- Dy2O3 in Ia-3, Pd on Dy's site, on the 8a site with 6 O neighbours at a mean 2.28 Å: r²SCAN shortest Pd–O separation, defect charge -3 2.08 angstrom, Δr(Pd) from the lattice site, q = -3 1.28 angstrom